ordered La₄As₂.₅P₀.₅ in I-4, #82 by MACE-MPA-0 (machine-learned potential) => arithmetic mean of the Voigt and Reuss shear moduli 32.95 GPa, Hill Young's modulus EH 82.29 GPa, elastic stiffness coefficient c11 119.9 GPa, elastic stiffness coefficient c12 21.21 GPa, elastic stiffness coefficient c13 22.94 GPa, elastic stiffness coefficient c33 117.5 GPa